1. Pd (111) on a ZrSiO4 (100) (zircon structure) substrate: r2SCAN+rVV10 interfacial distance 1.93 angstrom
2. Au(111) on HfO2(110) (polar orthorhombic hafnia structure): r2SCAN+rVV10 interfacial distance 2.34 angstrom
3. In (101) on a Nb2O5 (100) (B-type pentoxide structure) substrate: r2SCAN+rVV10 interfacial distance 2.33 angstrom
4. Mo(110) on HfO2(−111) (baddeleyite structure): r2SCAN+rVV10 interfacial distance 1.54 angstrom
5. TiN (001) on an AlF3 (10−10) (rhombohedral trifluoride structure) substrate: r2SCAN+rVV10 interfacial distance 1.83 angstrom
6. NiAl(110) on Sc2O3(110) (bixbyite structure): r2SCAN+rVV10 interfacial distance 2.12 angstrom
7. CuAu (101) on a GeO2 (0001) (quartz structure) substrate: r2SCAN+rVV10 interfacial distance 2.93 angstrom
8. Al(111) on MgO(001) (rock salt structure): r2SCAN+rVV10 interfacial distance 2.61 angstrom